r2SCAN run on ScCu2Ga2 (space group Immm) finished: width of the hyperbolic region = 0.00 eV, mean ε2 over 800–2500 nm (interband only, no Drude term) = 36
r2SCAN run on Ba2Ag3Au (space group Fmmm) finished: width of the hyperbolic region = 0.00 eV, mean ε2 over 800–2500 nm (interband only, no Drude term) = 19
r2SCAN run on Mg4Ag2Al (space group R-3m) finished: width of the hyperbolic region = 0.00 eV, mean ε2 over 800–2500 nm (interband only, no Drude term) = 34
r2SCAN+rVV10 run on La3As2Se (space group P-3m1) finished: width of the hyperbolic region = 0.00 eV, mean ε2 over 800–2500 nm (interband only, no Drude term) = 0.43
r2SCAN run on Ti8Ge2C3N3 (space group P-3m1) finished: width of the hyperbolic region = 0.00 eV, mean ε2 over 800–2500 nm (interband only, no Drude term) = 42
r2SCAN run on Ca4Cu2Zn3 (space group C2/m) finished: width of the hyperbolic region = 0.00 eV, mean ε2 over 800–2500 nm (interband only, no Drude term) = 44
r2SCAN run on CuAgZn (space group C2/m) finished: width of the hyperbolic region = 0.00 eV, mean ε2 over 800–2500 nm (interband only, no Drude term) = 13
r2SCAN run on Sm-type yttrium finished: width of the hyperbolic region = 0.07 eV, mean ε2 over 800–2500 nm (interband only, no Drude term) = 28
r2SCAN run on Sr2Pd2GaAl (space group Ibam) finished: width of the hyperbolic region = 0.29 eV, mean ε2 over 800–2500 nm (interband only, no Drude term) = 26
r2SCAN run on Zr6P5 (space group C2/m) finished: width of the hyperbolic region = 0.00 eV, mean ε2 over 800–2500 nm (interband only, no Drude term) = 40
r2SCAN run on CaY2Rh2 (space group P4/mbm) finished: width of the hyperbolic region = 0.00 eV, mean ε2 over 800–2500 nm (interband only, no Drude term) = 38
r2SCAN run on Fe4Co2SnSi (space group P-4m2) finished: width of the hyperbolic region = 0.00 eV, mean ε2 over 800–2500 nm (interband only, no Drude term) = 16
r2SCAN run on Rh10BP4 (space group R-3m) finished: width of the hyperbolic region = 0.00 eV, mean ε2 over 800–2500 nm (interband only, no Drude term) = 36
r2SCAN run on BaIn5 (space group P6/mmm) finished: width of the hyperbolic region = 0.00 eV, mean ε2 over 800–2500 nm (interband only, no Drude term) = 55
r2SCAN run on Ca2Pd4As3 (space group I-4m2) finished: width of the hyperbolic region = 0.03 eV, mean ε2 over 800–2500 nm (interband only, no Drude term) = 23
r2SCAN run on YPd2In2 (space group P21/m) finished: width of the hyperbolic region = 0.00 eV, mean ε2 over 800–2500 nm (interband only, no Drude term) = 28
r2SCAN run on Li2Mg6Au (space group P-3m1) finished: width of the hyperbolic region = 0.00 eV, mean ε2 over 800–2500 nm (interband only, no Drude term) = 25
r2SCAN run on ZnGa2 (space group I4/mmm) finished: width of the hyperbolic region = 0.00 eV, mean ε2 over 800–2500 nm (interband only, no Drude term) = 58
r2SCAN run on Sr2LaZn2 (space group P4/mbm) finished: width of the hyperbolic region = 0.00 eV, mean ε2 over 800–2500 nm (interband only, no Drude term) = 31
r2SCAN run on FeRh2Pd (space group R-3m) finished: width of the hyperbolic region = 0.00 eV, mean ε2 over 800–2500 nm (interband only, no Drude term) = 65
r2SCAN run on MgPdSn (space group Pnma) finished: width of the hyperbolic region = 0.00 eV, mean ε2 over 800–2500 nm (interband only, no Drude term) = 42
r2SCAN run on Pt2Cu5Al (space group Pbam) finished: width of the hyperbolic region = 0.00 eV, mean ε2 over 800–2500 nm (interband only, no Drude term) = 50
r2SCAN run on Y2Pd4InSn (space group P-3m1) finished: width of the hyperbolic region = 0.00 eV, mean ε2 over 800–2500 nm (interband only, no Drude term) = 24
r2SCAN run on LaPd2In2 (space group I4/mmm) finished: width of the hyperbolic region = 0.00 eV, mean ε2 over 800–2500 nm (interband only, no Drude term) = 33